First-principles data

Formula & Symmetry & System & Method & Result & lab value \\
\hline
TbAg₈Al₄ & I4/mmm & (001) facet & DFT-r2SCAN & surface energy 0.8 J/m2 & - \\
chalcopyrite silver gallium selenide & I$\bar{4}$2d, #122 & - & r²SCAN+rVV10 & bulk modulus 60 GPa & bulk modulus = 59.8 GPa (chalcopyrite) \\